LAK + Landauer transport gives Ti at the Σ3 (112)[1-10] symmetric tilt grain boundary (coherent twin) in bcc Mo (substituting for Mo, 2.74 solute atoms per nm²) (remark: the same calculation in r2SCAN missed its lab check on pure metals' clean boundaries; the solute hardly binds there; the solute's site lies off the boundary plane; may not be converged) an increase in resistance-area product over the clean boundary of 0.117 fΩ m², an area-specific resistance of 0.793 fΩ m², a mean probability of electron backscattering at the interface of 47.8 % and an areal Landauer conductance of 0.6021 ×10¹⁵ S/m².
PBEsol + Landauer transport predicts that O_i at the asymmetric 22° GB (10 $\bar{9}$ $\bar{1}$ 7)/(5 $\bar{1}$1 6 7), hcp Ru (site ranked 1 of 136 from the most stable by a learned potential, 0.84 solute atoms per nm²) (remark: the same calculation in r2SCAN missed its lab check on pure metals' clean boundaries) has an increase in resistance-area product over the clean boundary of 0.040 fΩ m², an area-specific resistance of 0.708 fΩ m², an average reflection probability R for electrons incident from the (10 $\bar{9}$ $\bar{1}$ 7) grain of 52.2 %, an average reflection probability R for electrons incident from the (5 $\bar{1}$1 6 7) grain of 53.4 % and an areal Landauer conductance of 0.7460 ×10¹⁵ S/m².
r2SCAN + Landauer transport predicts that P at the Σ9 (221)[1$\bar{1}$0] symmetric tilt boundary in face-centred cubic Cu (substituting for Cu, 1.3 solute atoms per nm²) (remark: this method missed its lab check on pure metals' clean boundaries; may not be converged) has an increase in resistance-area product over the clean boundary of 0.078 fΩ m², an area-specific resistance of 0.328 fΩ m², a mean probability of electron backscattering at the interface of 27.2 % and an areal Landauer conductance of 0.8298 ×10¹⁵ S/m².
r2SCAN + Landauer transport predicts that P on the Ru site at the Σ3 (112)[1$\bar{1}$0] symmetric tilt grain boundary of CsCl-type RuAl (2.29 solute atoms per nm²) (remark: this method missed its lab check on pure metals' clean boundaries; the solute changed the boundary's structure; may not be converged) has an increase in resistance-area product over the clean boundary of 0.642 fΩ m², an area-specific resistance of 1.30 fΩ m², a mean probability of electron backscattering at the interface of 64.0 % and an areal Landauer conductance of 0.4929 ×10¹⁵ S/m².